crystal; symmetry; theory; result
TiTaB2; Amm2; r²SCAN; net magnetization 0.00 μ_B/atom
half-Heusler MgAuSn; F-43m; r²SCAN; "optical transmission window width above the lowest-energy plasmon 0.00 eV; width of the spectral range with hyperbolic behavior 0.00 eV; chroma C* 42; CIELAB L* 59; a* 39; CIELAB b* -15"